hexagonal NZr [#194], (10-10) surface plane, film 8.2 angstroms in thickness by PBEsol => average nearest-neighbor distance 2.229 Å, vertical distance between the film's topmost and bottommost nuclei 6.692 Å, separation of the closest pair of atoms 2.168 Å
tetragonal CaLi₄N₂ [#141], (110) surface plane, film 5.3 angstroms in thickness by PBEsol => surface energy per unit area 1.37 J m-2
tiemannite (HgSe), (110) surface plane, film 11.1 angstroms in thickness by PBEsol => conduction band minimum below the vacuum level 5.07 eV
rhombohedral GaP [#166], neutral interstitial Li atom, 28-atom supercell, Ga-rich conditions by PBE => energy of formation 0.49 eV
tetragonal O₃W [#129], F on the O site (next to 1 W), -0.8% biaxial strain in the (001) plane, 1/24 doping by LDA => energy of substitution -0.98 eV
Bi₃SbSe₃Te₃, As on the Se site (next to 3 Bi) in a sheet, 1 of 6 replaced by r²SCAN+D4 (remark: doubtful: it includes the strain energy of another functional's geometry) => energy of substitution 1.58 eV
IrTe2 [C2/m] by PBEsol => D(E) averaged from about 0.2 eV below to about 0.2 eV above EF 0.196 states/eV per atom
stumpflite (PtSb), (10-10) surface plane, film 14.6 angstroms in thickness by PBE (remark: doubtful) => D(E) averaged from about 0.2 eV below to about 0.2 eV above EF 0.479 states/eV per atom
monoclinic AlGa₂In₃P₆ [#5] by PBEsol => theoretical bandgap energy 1.17 eV
tetragonal As₂Fe₂K [#139], (101) surface plane, film 3.6 angstroms in thickness by PBEsol => surface energy per unit area 1.01 J m-2
NbMo2 [P-3m1], (10-10) surface, 3.9 Å film by r2SCAN => D(E) averaged from about 0.2 eV below to about 0.2 eV above EF 1.081 states/eV per atom
rock-salt GdSb, Pb on the Sb site, 1 of 16 replaced by r2SCAN => D(E) averaged from about 0.4 eV below to about 0.4 eV above EF 0.193 states/eV per atom, spin polarisation in the vicinity of the Fermi level -0.57 %, maximum spin magnetic moment on a single atom 7.041 Bohr magnetons
monoclinic Al₇As₆Ga₂P₃ [#8] by GFN1-xTB (tight binding) => polycrystalline shear modulus in the Voigt-Reuss-Hill approximation 30.68 GPa, E_Hill 79.94 GPa, highest zone-center phonon frequency of the computed cell 401.9 cm⁻¹, formation energy referenced to the P3m1 phases of Ga₃PAs₂ and Al₃PAs₂ -25.16 meV per atom, ν (Hill average) 0.303, empirically estimated Vickers hardness 4.633 GPa
monoclinic LuO₇ScSi₂ [#5], neutral Si vacancy, 33-atom cell, chemical potentials of the pure elements by AM05 (remark: doubtful: it includes the strain energy of another functional's geometry) => energy of formation 15.95 eV
tetragonal LaNbO₈ScTa [#82] by SevenNet-l3i5+D3(BJ) (machine-learned potential) (remark: doubtful: the cell and its end members may not have kept one structure) => formation energy referenced to the I-4 phases of LaScNb₂O₈ and LaScTa₂O₈ 0.769 meV per atom
trigonal As₂In₃N [#156], S on the As site (site 2 of 2), 25% S substitution by LDA => D(E) averaged from about 0.4 eV below to about 0.4 eV above EF 0.216 states/eV per atom
Ta [Im-3m] by PBE => D(E) averaged from about 0.2 eV below to about 0.2 eV above EF 1.305 states/eV per atom, average electron speed at the Fermi level 6.133 10⁵ m/s
monoclinic PdSi₂Ti [#11] by PBE => D(E) averaged from about 0.2 eV below to about 0.2 eV above EF 0.355 states/eV per atom
hexagonal GeSn [#186], (10-10) surface plane, film thickness: 7.5 Å, termination: H by PBEsol => conduction band minimum below the vacuum level 3.72 eV
orthorhombic AlCuO₄Sn [#74], neutral Sn-on-Cu antisite defect, simulation box of 28 atoms by PBE (remark: doubtful) => D(E) averaged from about 0.4 eV below to about 0.4 eV above EF 0.244 states/eV per atom
Ga2NAs [P3m1], O substituting for N (site 2 of 3), 11.1% O by PBE => D(E) averaged from about 0.4 eV below to about 0.4 eV above EF 0.112 states/eV per atom
rhombohedral AlIn₂O₆Y [#146], Ce on the Y site, 25% Ce substitution by PBE (remark: doubtful) => theoretical widest band gap in the vicinity of the Fermi level 1.880 eV
β-CSi by HSE06@PBE => theoretical bandgap energy 2.30 eV; vs measured: band gap = 2.3 eV (3C, indirect)
orthorhombic CHfTi [#65] by PBE => minimum optical phonon frequency ω_min at the Γ point (imaginary modes negative) 69.13 cm⁻¹